Relaxed structures from a DFT study of HfCp2Cl2 adsorbed on 4H-SiC(0001), with one OH on each top Si atom

They can include metastable forms and reference structures, such as a clean host or a free molecule. Learned potentials proposed many of the starting structures, and made any amorphous part.

A slab (C58Cl2H34HfO12Si48), relaxed in r2SCAN+rVV10 with the first 36 atoms held:
155
Lattice="10.6518 0 0 -5.3259 9.2248 0 0 0 32" pbc="T T F"
H 0 0 5
H 5.326 0 5
H 2.663 1.538 5
H 7.989 1.538 5
H 0 3.075 5
H 5.326 3.075 5
H -2.663 4.613 5
H 2.663 4.613 5
H 0 6.15 5
H 5.326 6.15 5
H -2.663 7.688 5
H 2.663 7.688 5
C 0 0 6.098
C 5.326 0 6.098
C 2.663 1.537 6.098
C 7.989 1.537 6.098
C 0 3.075 6.098
C 5.326 3.075 6.098
C -2.663 4.612 6.098
C 2.663 4.612 6.098
C 0 6.15 6.098
C 5.326 6.15 6.098
C -2.663 7.687 6.098
C 2.663 7.687 6.098
Si 3.551 0 6.729
Si 8.877 0 6.729
Si 0.888 1.537 6.729
Si 6.213 1.537 6.729
Si -1.775 3.075 6.729
Si 3.551 3.075 6.729
Si 0.888 4.612 6.729
Si 6.213 4.612 6.729
Si -1.775 6.15 6.729
Si 3.551 6.15 6.729
Si -4.438 7.687 6.729
Si 0.888 7.687 6.729
C 3.551 0.001 8.617
C 8.877 0.002 8.617
C 0.888 1.536 8.617
C 6.214 1.536 8.617
C -1.775 3.076 8.617
C 3.551 3.076 8.617
C 0.888 4.611 8.617
C 6.214 4.611 8.617
C -1.775 6.151 8.617
C 3.552 6.152 8.616
C -4.438 7.687 8.617
C 0.888 7.686 8.617
Si 0.001 -0.001 9.247
Si 2.664 1.539 9.246
Si 7.99 1.54 9.247
Si 0 3.074 9.246
Si 5.327 3.073 9.246
Si -2.662 4.614 9.247
Si 2.664 4.614 9.245
Si 0.001 6.148 9.246
Si 5.327 6.149 9.246
Si -2.662 7.689 9.247
Si 2.664 7.689 9.246
Si 0.001 9.223 9.246
C 2.665 1.542 11.129
C 7.991 1.543 11.13
C 0.001 3.071 11.13
C 5.327 3.07 11.129
C -2.662 4.618 11.131
C 2.665 4.618 11.127
C 0.001 6.145 11.129
C 5.327 6.146 11.13
C -2.662 7.692 11.13
C 2.664 7.692 11.129
C -5.325 9.222 11.131
C 0.002 9.221 11.129
Si 1.777 0.007 11.765
Si 7.103 0.007 11.764
Si 4.44 1.531 11.765
Si 9.765 1.533 11.767
Si 1.778 3.082 11.761
Si 7.102 3.082 11.765
Si -0.886 4.606 11.766
Si 4.44 4.606 11.762
Si -3.55 6.157 11.766
Si 1.777 6.156 11.763
Si -0.885 7.681 11.763
Si 4.44 7.682 11.764
C 1.784 3.093 13.648
C 1.783 0.018 13.659
C 7.108 0.017 13.654
C 4.445 1.52 13.659
C 9.77 1.523 13.662
C 7.107 3.093 13.656
C -0.881 4.596 13.659
C 4.446 4.596 13.653
C -3.544 6.168 13.66
C 1.782 6.166 13.654
C -0.878 7.67 13.652
C 4.446 7.672 13.657
Si 2.675 1.56 14.267
Si 7.999 1.558 14.268
Si 0.017 3.058 14.268
Si 5.338 3.056 14.264
Si -2.649 4.632 14.269
Si 2.676 4.631 14.259
Si 0.014 6.131 14.267
Si 5.337 6.131 14.264
Si -2.645 7.708 14.261
Si 2.676 7.707 14.261
Si -5.312 9.208 14.265
Si 0.015 9.204 14.267
O 2.758 1.649 15.918
O 8.081 1.633 15.914
O 0.197 3.012 15.903
O 5.437 2.986 15.914
O -2.54 4.7 15.916
O 2.792 4.705 15.91
O 5.408 6.037 15.918
O 0.129 6.066 15.914
O -2.522 7.779 15.908
O 2.773 7.782 15.91
O -5.209 9.135 15.913
O 0.117 9.127 15.915
H 1.979 2.098 16.292
H 7.305 2.061 16.31
H 4.647 2.598 16.323
H 1.98 5.026 16.333
H 7.318 5.054 16.344
H 4.621 5.596 16.279
H -0.663 5.712 16.346
H 1.95 8.093 16.321
H -3.299 8.161 16.341
H -0.669 8.735 16.328
H 4.617 8.846 16.332
H -0.53 2.676 16.449
H 8.079 0.372 17.905
H 5.901 7.327 17.866
H 1.895 0.433 18.028
H 3.525 7.074 18.352
C -4.33 7.76 18.761
C -3.606 8.971 18.842
C 2.784 9.101 18.864
Cl -0.308 2.144 18.958
C 3.215 7.781 19.106
C 7.778 0.465 20.112
C 6.29 7.189 20.063
Hf 10.249 0.046 20.151
C -3.218 9.165 20.185
H 7.461 1.484 20.264
H 5.832 6.25 20.331
C 3.16 7.553 20.508
H 2.627 0.8 20.579
C -3.673 8.055 20.936
H 3.411 6.634 21.015
C 2.662 8.726 21.118
H -3.552 7.922 21.999
H 2.526 8.877 22.176
Cl -0.199 0.956 22.357

A slab (C58Cl2H34HfO12Si48), relaxed in r2SCAN+rVV10 with the first 36 atoms held:
155
Lattice="10.6518 0 0 -5.3259 9.2248 0 0 0 32" pbc="T T F"
H 0 0 5
H 5.326 0 5
H 2.663 1.538 5
H 7.989 1.538 5
H 0 3.075 5
H 5.326 3.075 5
H -2.663 4.613 5
H 2.663 4.613 5
H 0 6.15 5
H 5.326 6.15 5
H -2.663 7.688 5
H 2.663 7.688 5
C 0 0 6.098
C 5.326 0 6.098
C 2.663 1.537 6.098
C 7.989 1.537 6.098
C 0 3.075 6.098
C 5.326 3.075 6.098
C -2.663 4.612 6.098
C 2.663 4.612 6.098
C 0 6.15 6.098
C 5.326 6.15 6.098
C -2.663 7.687 6.098
C 2.663 7.687 6.098
Si 3.551 0 6.729
Si 8.877 0 6.729
Si 0.888 1.537 6.729
Si 6.213 1.537 6.729
Si -1.775 3.075 6.729
Si 3.551 3.075 6.729
Si 0.888 4.612 6.729
Si 6.213 4.612 6.729
Si -1.775 6.15 6.729
Si 3.551 6.15 6.729
Si -4.438 7.687 6.729
Si 0.888 7.687 6.729
C 3.551 0.001 8.617
C 8.877 0.001 8.617
C 0.888 1.536 8.617
C 6.214 1.536 8.617
C -1.775 3.076 8.617
C 3.551 3.076 8.616
C 0.888 4.611 8.617
C 6.214 4.611 8.617
C -1.775 6.151 8.617
C 3.551 6.151 8.617
C -4.438 7.687 8.617
C 0.888 7.686 8.617
Si 2.663 1.539 9.246
Si 7.99 1.539 9.248
Si 0 3.072 9.247
Si 5.326 3.073 9.246
Si -2.663 4.614 9.246
Si 2.663 4.614 9.246
Si 0 6.148 9.246
Si 5.326 6.149 9.245
Si -2.663 7.689 9.245
Si 2.663 7.689 9.246
Si -5.326 9.224 9.247
Si 0 9.223 9.246
C 2.664 1.542 11.128
C 7.99 1.542 11.132
C 0 3.069 11.131
C 5.326 3.07 11.128
C -2.663 4.617 11.129
C 2.663 4.616 11.129
C 0 6.145 11.129
C 5.326 6.146 11.127
C -2.662 7.692 11.128
C 2.663 7.691 11.13
C 0 9.22 11.129
C 5.326 9.221 11.131
Si 1.777 0.007 11.763
Si 7.101 0.006 11.765
Si 4.438 1.53 11.763
Si 9.765 1.532 11.772
Si 1.775 3.08 11.765
Si 7.101 3.082 11.763
Si -0.887 4.605 11.765
Si 4.438 4.607 11.761
Si -3.551 6.157 11.762
Si 1.775 6.155 11.765
Si -0.887 7.68 11.763
Si 4.438 7.681 11.763
C 1.783 0.018 13.653
C 7.106 0.016 13.657
C 4.444 1.52 13.656
C 9.77 1.521 13.67
C 1.78 3.09 13.655
C 7.105 3.093 13.653
C -0.883 4.596 13.656
C 4.442 4.597 13.652
C -3.547 6.17 13.654
C 1.779 6.165 13.657
C -0.882 7.67 13.654
C 4.443 7.67 13.654
Si 2.675 1.558 14.265
Si 7.996 1.558 14.269
Si 0.013 3.06 14.277
Si 5.336 3.058 14.257
Si -2.652 4.635 14.256
Si 2.675 4.63 14.264
Si 0.011 6.13 14.269
Si 5.336 6.13 14.264
Si -2.65 7.708 14.262
Si 2.675 7.705 14.261
Si -5.31 9.202 14.267
Si 0.011 9.204 14.265
O 2.775 1.634 15.914
O 8.057 1.636 15.916
O 0.178 3.022 15.918
O 5.432 2.99 15.908
O -2.534 4.71 15.9
O 2.798 4.703 15.912
O 0.117 6.067 15.917
O 5.428 6.059 15.914
O -2.541 7.784 15.912
O 2.782 7.78 15.91
O -5.188 9.093 15.913
O 0.092 9.114 15.919
H 1.983 2.018 16.323
H 7.299 2.1 16.304
H 4.619 2.656 16.322
H 1.987 5.017 16.342
H 7.35 5.107 16.337
H -0.675 5.703 16.344
H 4.625 5.69 16.317
H 1.974 8.124 16.321
H -3.33 8.173 16.321
H 4.725 8.614 16.317
H -0.71 8.716 16.296
H -0.619 2.916 16.46
H 9.003 0.536 17.689
H 5.755 1.183 18.026
H 6.219 3.808 18.23
C 9.006 0.285 18.739
Cl -1.557 3.575 18.824
C 5.766 1.757 18.942
H 1.767 8.405 18.988
C 5.99 3.149 19.051
C 2.657 8.826 19.429
H 0.235 1.229 19.475
C 9.995 0.661 19.688
Hf 7.908 1.97 20.188
C 5.524 1.259 20.253
C 5.926 3.504 20.413
H 5.303 0.234 20.511
H 6.107 4.485 20.826
C 2.986 8.819 20.808
C 9.572 0.226 20.955
C 5.622 2.336 21.155
H 2.398 8.383 21.603
H 10.083 0.397 21.888
H 5.528 2.278 22.228
Cl 8.529 2.831 22.335
